DFT results

MgScZnIn (space group #216), (1 1 0) surface plane, 12.0 Å thick film by PBEsol => surface energy per unit area 0.97 J m⁻²
YSc5S6 (space group #12), (0 1 0) surface plane, 5.5 Å thick film by PBEsol => surface energy per unit area 1.13 J m⁻²
ZrNbGa (space group #139), (1 0 0) surface plane, 5.7 Å thick film by HSE06 (remark: doubtful: it includes the strain energy of another functional's geometry) => surface energy per unit area 2.34 J m⁻²
Ba3Sr (space group #187), (11-20) surface plane, 8.6 Å thick film by PET-OMAD-S (machine-learned potential) => surface energy per unit area 0.28 J m⁻²
Mg4Sn3 (space group Immm), (110) surface, 7.9 Å film by r2SCAN+D3(BJ) (remark: doubtful: it includes the strain energy of another functional's geometry) => surface energy per unit area 0.62 J m⁻²
K2NaNbSe4 (space group #121), (1 0 0) surface plane, 12.0 Å thick film by r2SCAN => surface energy per unit area 0.21 J m⁻²
PtIn5 (space group P21/m), (100) surface, 4.2 Å film by PET-OMat-S (machine-learned potential) => surface energy per unit area 0.47 J m⁻²
TiCoGeSi (space group #31), (1 0 0) surface plane, 7.6 Å thick film by WC (remark: doubtful: it includes the strain energy of another functional's geometry) => surface energy per unit area 1.61 J m⁻²
LiLa2O3H (space group #71), (0 1 0) surface plane, 3.7 Å thick film by r2SCAN => surface energy per unit area 0.90 J m⁻²
LiTl2TiCl6 (space group R-3), (10-10) surface, 4.0 Å film by r2SCAN+rVV10 (remark: doubtful: it includes the strain energy of another functional's geometry) => surface energy per unit area 0.24 J m⁻²
TiTaCo2 (space group #123), (1 1 0) surface plane, 6.0 Å thick film by PBEsol => surface energy per unit area 2.45 J m⁻²
Cs2CeCl6 (space group #164), (0001) surface plane, 6.0 Å thick film by SCAN (remark: doubtful: it includes the strain energy of another functional's geometry) => surface energy per unit area 0.08 J m⁻²
Y3ZnGa2 (space group #123), (1 1 0) surface plane, 9.9 Å thick film by PBEsol => surface energy per unit area 1.18 J m⁻²
Rb2TeSe2 (space group Cmc21), (110) surface, 6.3 Å film by r2SCAN => surface energy per unit area 0.20 J m⁻²
AgCdInS3 (space group #8), (0 1 0) surface plane, 8.1 Å thick film by HISS (remark: doubtful: it includes the strain energy of another functional's geometry) => surface energy per unit area 0.41 J m⁻²
InGaAl3P5 (space group #44), (1 0 0) surface plane, 5.9 Å thick film by HSE06 => surface energy per unit area 0.96 J m⁻²
Ti5Mn4Cu (space group #123), (1 1 0) surface plane, 4.2 Å thick film by r2SCAN (remark: doubtful) => surface energy per unit area 1.87 J m⁻²
Cs2Li3Br5 (space group #12), (0 1 0) surface plane, 6.5 Å thick film by HSE06 => surface energy per unit area 0.15 J m⁻²
MgRh2Ni (space group #119), (1 0 0) surface plane, 5.6 Å thick film by r2SCAN+rVV10 => surface energy per unit area 2.26 J m⁻²
Ta6Al7 (space group R-3m), (10-11) surface, 13.1 Å film by EAM (force field) => surface energy per unit area 1.50 J m⁻²
V2Pd (space group P4/nmm), (100) surface, 7.4 Å film by PBEsol => surface energy per unit area 2.68 J m⁻²
Ag5Al (space group #164), (10-10) surface plane, 10.0 Å thick film by PBEsol => surface energy per unit area 1.10 J m⁻²
NbCuSe2 (space group #186), (11-20) surface plane, 5.3 Å thick film by r2SCAN => surface energy per unit area 0.78 J m⁻²
MnAlGe (space group #62), (1 0 0) surface plane, 6.2 Å thick film by PBEsol (remark: doubtful: a missing or small moment may come from starting with too little spin, or none) => surface energy per unit area 2.44 J m⁻²